DFT results

crystal; symmetry; case; functional; remark; result
substitutional Ag on the Ta site in amorphous Ta50Si20N30; -; averaged over the different sites; PBEsol on r2SCAN geometries; "not checked against measurements; a learned potential made the glass"; ΔE_sub, reference: bulk Ag, bulk Ta 2.29 eV
the reaction N2H4* → NH2NH* + H* on Mo(110) precovered with 3.6 Br per nm²; -; 1.12 nm² cell; harmonic transition-state theory on RPBE//rev-vdW-DF2; -; "log10 of the rate constant of the forward reaction in s⁻¹ at 200 °C 7.9; log10 of the rate constant of the forward reaction in s⁻¹ at 300 °C 8.8; log10 of the rate constant of the forward reaction in s⁻¹ at 400 °C 9.5; log10(k_rev/s⁻¹) at 300 °C, per site at unit coverages 0.3"
amorphous InGaZnO4 of low density (5.24 g/cm³); -; "O atom (bonded to 1 Ga and 2 Zn; 2.43 Å from the defect) at an O vacancy (charge +2; the missing O was bonded to 2 Ga and 1 Zn; nearest metals Ga at 1.8 Å, Ga at 2.0 Å, Zn at 2.3 Å, Zn at 3.0 Å and Zn at 3.7 Å)"; DFT (r2SCAN); "not checked against measurements; a learned potential made the glass; includes a lasting rearrangement of the glass; without the cell's charged background, about 0.2 eV higher per unit of positive charge; with the core hole its sign may differ"; "initial-state ΔBE(O 1s) vs. the O mean in the defect-free film -0.02 eV; initial-state chemical shift of the O 1s XPS binding energy from the same atom's defect-free value 0.22 eV"
HfO2 (amorphous) contacted on both sides by TiN(001); -; "Al on Ti's site (0.3 Å outside the electrode's outer plane; nearest its centre are Al at 0.0 Å, O at 1.9 Å and N at 2.0 Å) in a stack"; PBEsol on r2SCAN geometries; "atoms' shifts narrowly missed their lab check; one small model of the interface; the stack has a lower, rebuilt form"; "defect-induced Ti 2p core-level binding energy shift (initial-state approximation, mean of 3 atoms at 3.1 Å from the defect centre) 0.03 eV; initial-state Hf 4f binding energy shift due to the defect, for a single atom 3.1 Å from the defect centre 0.07 eV; defect-induced Ti 2p core-level binding energy shift (initial-state approximation, mean of 2 atoms at 3.2 Å from the defect centre) 0.04 eV; initial-state O 1s binding energy shift due to the defect, for a single atom 3.5 Å from the defect centre 0.03 eV"
HfF4 on the hydroxylated (-111) facet of monoclinic-phase HfO2 bearing both terminal (2.3 nm⁻²) and bridging (2.3 nm⁻²) OH; -; adsorbed without dissociation, 0.76/nm²; r2SCAN+rVV10; -; "shortest interfacial F-Hf bond, adsorbate F to substrate Hf 2.13 Å; shortest interfacial Hf-O bond, adsorbate Hf to substrate O 2.17 Å; largest adsorption-induced change in Hf-F bond length 0.182 Å"
the hcp Ru(0001) / L12 Al3Lu(111) junction; -; listed from the bottom up, matched at 13:3 surface cells, strained by up to 2.3%, each crystal's close-packed rows turned from the last one's by 16°; DFT (r2SCAN); an idealized interface; "net sheet charge density of the lower Ru (Bader partitioning) -9.2 e/nm²; Bader-partitioned net charge per unit area of the upper Al3Lu 9.2 e/nm²"
HBr adsorbed on bare MgO(100); -; coverage 0.71 per nm², intact; r2SCAN+rVV10; at best metastable, as a reacted form is lower in r2SCAN+rVV10; "net atoms-in-molecules (Bader) charge on the adsorbate -0.05 e; vacuum level shift upon adsorption -0.15 eV"
Zr; P6_3/mmc; substitutional Zn solute on the Zr site at the (0001) deformation fault (I2); RPBE on r2SCAN geometries; not checked against measurements; "segregation energy at the site closest to the fault plane (negative = bound) -0.087 eV; ΔE_seg (most favorable site near the fault, negative = segregation favored) -0.109 eV"
adlayer of ScCp on Sc/Si-terminated ScSi(010) (axes c < a < b); -; slab area 1.16 × 10⁻¹⁴ cm² per cell; r2SCAN+rVV10//rev-vdW-DF2; "not checked against measurements; at best metastable in rev-vdW-DF2; may be too high, as it was run without spin"; average formation energy per adsorbed species at 5.2 per square nanometre, referred to solid scandium and the gases CH4 and H2 4.82 eV
amorphous SiO2 film surface carrying 4.1 fluorine atoms per nm²; -; ligand transfer F* + BCl3 → Cl* + BFCl2, which hands Cl to a top Si atom (originally bonded to 3 O and 1 F), periodic surface cell, 1.45 nm² in area; r2SCAN+rVV10; one patch of a glass that a learned potential made; "q_Bader(Si, reacting atom) at the TS 3.32 e; q_Bader(F, reacting atom) at the TS -0.87 e; q_Bader(B, reacting atom) at the TS 2.17 e; q_Bader(Cl, reacting atom) at the TS -0.68 e"
gaseous MoCl2(NCMe)⁻; -; quartet, anion of: (acetonitrile)dichloromolybdenum; PBE0-D3(BJ)//ωB97X-D3(BJ); a ground state's spin is unsure; ΔE_elec (doublet − quartet) 0.15 eV
an extra K atom in amorphous Na2Si2O5; -; charge +1, mean over cells; DFT (r2SCAN); a learned potential made the glass; "q_Bader(K) at the migration saddle 0.85 e; total magnetic moment at the transition state of migration 0 μB; closest-atom distance from K in the transition-state configuration for migration 2.47 Å; deformation energy of the glass at the diffusion transition state 1.55 eV"
neutral Tl atom interacting with a second neutral Tl atom in vacuum; -; lowest electronic state found, relative to the separated-atom limit; scalar-relativistic PBE0; "not checked against measurements; lacks spin-orbit coupling, which matters here"; "pair interaction energy at an interatomic distance of 2 Å 5.109 eV; pair interaction energy at an interatomic distance of 2.2 Å 1.458 eV; pair interaction energy at an interatomic distance of 2.4 Å -0.118 eV; pair interaction energy at an interatomic distance of 2.6 Å -0.742 eV"
CuBi; Pmma; relaxed using the r2SCAN functional, b the shortest axis and c the longest; r2SCAN + Boltzmann transport with a constant mean free path; "this method missed its lab check; without dispersion, so weakly bound layers or chains may lie too far apart; the bands' parts of the mean Hall coefficient nearly cancel, so unequal scattering could change even its sign; so anisotropic that a polycrystal's value can lie far from the mean"; "ordinary Hall coefficient for B ∥ a and ωcτ ≪ 1 at 295 K (RH < 0 for electrons) 3.17 ×10⁻¹⁰ m³/C; normal Hall coefficient at 295 K (low field along b, negative for n-type conduction) -6.58 ×10⁻¹⁰ m³/C; initial slope dρ_H/dB of the ordinary Hall resistivity at 295 K for B ∥ c (negative if electron-like) 1.13 ×10⁻¹⁰ m³/C; directionally averaged low-field Hall coefficient R0 at T = 295 K -0.760 ×10⁻¹⁰ m³/C"
single Fe atom on freestanding pristine monolayer TaS2 in the 1H phase; -; -; r2SCAN+rVV10 on rev-vdW-DF2 geometries; "not checked against measurements; assumes that the spin changes freely; noisy, as this method makes the sheet falsely magnetic"; out-of-plane migration barrier through the layer from the landing site 2.85 eV
heavily Sn-doped 4H-SiC (P6_3mc) with 6.25% substitution on the C sublattice (3.0×10²¹ cm⁻³); -; charge-neutral periodic doping, hexagonal site bonded to 4 silicon atoms, cell fixed to the undoped r2SCAN lattice, dopant site symmetry 3m, no spin-orbit interaction; DFT (r2SCAN); "not checked against measurements; another form is close in energy, and other methods may prefer it; the doped cell is a semimetal; the conduction band edge is ill-defined"; "shift on doping of the fourth-lowest level into which the conduction band edge splits 0.498 eV; spectral weight of the fourth-lowest level into which the conduction band edge splits 29 %"
perovskite cell of 8 SrTiO3 units with 4 of its strontium atoms replaced by barium; -; one quasi-random cell, (001) film clamped to the lattice of SrRuO3, space group P42mc, pseudocubic axes a ≤ b, single domain at 0 K and fixed strain; DFT (PBEsol); "the same calculation in r2SCAN+rVV10 missed its lab check; for one orientation of the dopants; the cell is polar, so this may be a frozen ferroelectric's response; omits the quantum motion that keeps real SrTiO3 non-polar"; "mean static relative permittivity 304; static dielectric constant εs normal to the film plane 39.9; static relative permittivity along the a axis 436; static dielectric tensor component εbb 436; static εr along c 39.9"
clean TiN(100); -; "C atom (bonded to H, 2 C and Ru; one of 5 alike) of intact adsorbed (benzene)(1,3-cyclohexadiene)ruthenium, coverage = 0.86/nm2"; r2SCAN+rVV10; partly dissociated, with a bond stretched by over 18%; "interatomic distance between bonded C and H atoms 1.09 Å; d_min(C–C) 1.43 Å; longest C–C bond 1.51 Å; interatomic distance between bonded C and Ru atoms 2.22 Å; z coordinate relative to the highest non-hydrogen atom of the slab without adsorbate 3.2 Å"
Br adsorbed on clean Al(110), coverage 6.7 nm⁻²; -; periodic surface cell, 0.90 nm² in area; rev-vdW-DF2//r2SCAN+rVV10; r2SCAN+rVV10 missed its lab check on level shifts; "vacuum level relative to the Fermi level 5.09 eV; ΔΦ relative to the unmodified surface 0.83 eV"
CsCl-type RuAl(110) surface with an annealed, randomly deposited N coverage of 8.0 nm⁻²; -; mean over 2 configurations, 101 Å² surface unit cell; DFT (r2SCAN); not checked against measurements; "share of surface-reflected electrons that conserve k∥ 0.44; interband share of electron reflection 0.44"
Rh; Fm-3m; Y on Rh's site at the top of the slip by 1/6[11-2] on (111); PBEsol on r2SCAN geometries; not checked against measurements; segregation energy at the site closest to the fault plane (negative = bound) -0.311 eV
a single Cu adatom on Ti(0001) under 3% of biaxial tension; -; -; transition-state theory on r2SCAN+rVV10 with PBEsol's prefactor; "not checked against measurements; only a scale, as the barrier is under 3 kT"; "adatom hop rate per path along the easy diffusion direction at 25 °C 1.7e+11 s⁻¹; adatom hop rate per path along the easy diffusion direction at 100 °C 2.9e+11 s⁻¹; adatom hop rate per path along the easy diffusion direction at 250 °C 5.1e+11 s⁻¹; adatom hop rate per path along the easy diffusion direction at 400 °C 7e+11 s⁻¹"
amorphous Ga-Zn oxide (Ga:Zn = 5:1); -; Ga atom (bonded to 5 O at 1.90 to 1.99 Å) (the higher in coupling of 2 such), defect-free, quenched sample 2; r2SCAN with semicore states; "such values missed their lab check; a learned potential made the glass"; C_Q (e²qQ/h) of ⁷¹Ga 14.3 MHz
aqueous half-reaction [Cu(C2H6O7P2)(H2O)3] + e⁻ ⇌ [Cu(C2H6O7P2)(H2O)]⁻ + 2 H2O; -; ligand, in any protonation state: 1-hydroxyethane-1,1-diphosphonate; PBE0-D3(BJ)/SMD//B3LYP-D4 with no outer waters and a literature proton hydration energy; "the same calculation in ωB97M-V/SMD missed its lab check; the method's mean absolute error on like measurements is 0.38 V"; standard reduction potential vs. SHE 0.13 V